Compound; System; Theory; Remark; Intrinsic switching field from the maximum slope of the energy path, forward [MV/cm]; Intrinsic coercive field from the maximum slope of the switching path, backward [MV/cm]
wurtzite-structure GaN containing 4.17 at.% calcium and 4.17 at.% tin relative to total cations; fully relaxed, one Ga44Ca2Sn2N48 SQS, uniform switching through the layered hexagonal (P6_3/mmc) structure; DFT-r2SCAN; "the same calculation in r2SCAN+rVV10 missed its lab check; real films switch at far lower fields"; 37.4; 37.0